We ran HSE06 at r2SCAN's lattice on a sodium-for-aluminum substitution in α-aluminium oxide (space group R-3c) (q = +1, point group C3) (remark: the ground state's spin is unsure) and found that its mean Na–O distance (defect Na to 3 O neighbours) is 2.114 Å.